formula & method & E_v(Ge) - E_v(Zn₀.₂₅Cd₀.₂₅Mg₀.₅S) [eV] & computed band gap of Ge [eV] & computed band gap of Zn₀.₂₅Cd₀.₂₅Mg₀.₅S [eV] \\
\hline
Ge/Zn₀.₂₅Cd₀.₂₅Mg₀.₅S heterojunction, pseudomorphic on GaAs(110) & HSE06 with spin–orbit coupling & 2.52 & 0.711 & 3.41 \\